Simulation summary

We ran HSE06 on an O vacancy with added 2 H near the interface of SiO2 on the polar faces of Al0.25Ga0.75N (1.0 Å into the amorphous SiO2 from interface 1, the metal face, (0001), of Al0.25Ga0.75N against SiO2) (remark: one site in one model; the passivant doesn't stay bonded at the defect; includes a wider rearrangement of the stack; this method missed its lab check) and found that its transition level above valence band of Al0.25Ga0.75N (+4/+2) is 1.30 eV.
We ran HSE06 on near-interfacial aluminum vacancy in the Al<sub>2</sub>O<sub>3</sub>/Al<sub>0.25</sub>Ga<sub>0.75</sub>N(0001) system (6.0 Å inside Al<sub>0.25</sub>Ga<sub>0.75</sub>N from its Ga-polar (0001) interface with Al<sub>2</sub>O<sub>3</sub> (interface 1), bonded to 4 N) (remark: one site in one model; a metastable level; the defect moves or rebonds away from this site; a broken-symmetry spin state; this method missed its lab check) and found that its transition level above valence band of Al0.25Ga0.75N (+2/+1) is 1.24 eV, its transition level below conduction band of Al0.25Ga0.75N (+2/+1) is 2.47 eV, its transition level above valence band of amorphous Al2O3 (+2/+1) is 1.45 eV and its transition level below conduction band of amorphous Al2O3 (+2/+1) is 3.99 eV.
When a •N≡Si2Al dangling bond with the N replaced by Se, near the interface of Si<sub>3</sub>N<sub>4</sub> on polar-face Al<sub>0.25</sub>Ga<sub>0.75</sub>N (d = 1.1 Å into a-Si<sub>3</sub>N<sub>4</sub> from the metal-polar (0001) Al<sub>0.25</sub>Ga<sub>0.75</sub>N interface (#1)) is calculated with HSE06 (remark: one site in one model; a metastable level; the glass itself may hold the carrier; involves a charge at which the stack's own anions bond to each other; the defect moves or rebonds away from this site; the carrier is trapped on other atoms nearby; this method missed its lab check), the transition level above valence band of Al0.25Ga0.75N (+2/+1) is 0.77 eV.